r2SCAN+rVV10 run on SiHCl [#62] finished: mean atomic volume = 21 Å³ per atom
r2SCAN with spin-orbit coupling run on TlBiTe2 [#166] finished: E_inv (r2SCAN, negative for inverted bands) = -0.24 eV
HSE06 run on Li4MoO5 [#9] finished: calculated lowest direct bandgap = 3.89 eV
HSE06 run on K4HfTiO6 [#8] finished: calculated VBM–CBM gap = 5.4 eV